Fe₃PdP₈ (P2/m) by r2SCAN meta-GGA -> cell volume per atom 13 A^3/atom